{"compound": "amorphous InGaZnO4 of low density (4.75 g/cm³)", "system": "O atom (bonded to 1 Ga and 3 Zn; 3.48 Å from the defect) at interstitial H (charge +1; as a hydroxyl; nearest metals Ga at 2.6 Å, In at 2.8 Å, Ga at 2.9 Å, Zn at 3.0 Å and Zn at 3.4 Å)", "method": "LAK on r2SCAN geometries", "remark": "such values missed their lab check; a learned potential made the glass", "¹⁷O quadrupolar coupling constant C_Q [MHz]": -1.51}